Simulation summary

We ran r2SCAN meta-GGA on an iron atom occupying a zirconium lattice site in ZrSi2 (Cmcm, no. 63) and found that its Bader charge of Fe is 0.31 e, its magnetic moment of Fe is 2.59 μB, its relaxation volume is -6.3 Å³ and its shortest Fe-Si distance is 2.46 Å.
When iron diffusing by the vacancy mechanism in ZrB2 (P6/mmm, no. 191) (replacing zirconium, with a zirconium-site vacancy as its partner) is calculated with r2SCAN meta-GGA, the Bader charge of Fe (at the transition state) is 0.54 e, the magnetic moment of Fe (at the transition state) is 2.82 μB, the relaxation volume (at the transition state) is -2.1 Å³, the shortest Fe-B distance (at the transition state) is 2.29 Å and the shortest Fe-Zr distance (at the transition state) is 2.61 Å.
When iron diffusing by the vacancy mechanism in Ti2CN (I41/amd, no. 141) (ordered-alloy cell, substitutional defect at Ti as a complex with a Ti monovacancy) is calculated with r2SCAN meta-GGA, the Bader charge of Fe (at the transition state) is 0.97 e, the magnetic moment of Fe (at the transition state) is 2.68 μB, the relaxation volume (at the transition state) is 4.1 Å³, the shortest Fe-C distance (at the transition state) is 1.98 Å, the shortest Fe-N distance (at the transition state) is 1.99 Å and the shortest Fe-Ti distance (at the transition state) is 2.48 Å.
When iron diffusing by the vacancy mechanism in Ag (Fm-3m, no. 225) (replacing silver, with a silver-site vacancy as its partner) is calculated with r2SCAN meta-GGA, the Bader charge of Fe (in the lowest state) is 0.52 e, the magnetic moment of Fe (in the lowest state) is 3.14 μB, the relaxation volume (in the lowest state) is -9.0 Å³ and the shortest Fe-Ag distance (in the lowest state) is 2.84 Å.
We ran r2SCAN meta-GGA on Fe on Si's site in Ni3Si (Pm-3m) and found that its Bader charge of Fe is 0.57 e, its magnetic moment of Fe is 3.19 μB, its relaxation volume is 2.2 Å³ and its shortest Fe-Ni distance is 2.47 Å.
When an iron atom occupying a boron lattice site in NbB2 (P6/mmm, no. 191) is calculated with r2SCAN meta-GGA, the Bader charge of Fe is -0.67 e, the magnetic moment of Fe is 0 μB, the relaxation volume is 7.0 Å³ and the shortest Fe-B distance is 1.89 Å.
When Fe migration by the vacancy mechanism in ZrC (Fm-3m) (on Zr's site, paired with a vacancy of Zr) is calculated with r2SCAN meta-GGA, the Bader charge of Fe (at the transition state) is 0.85 e, the magnetic moment of Fe (at the transition state) is 2.61 μB, the relaxation volume (at the transition state) is 9.4 Å³ and the shortest Fe-C distance (at the transition state) is 1.87 Å.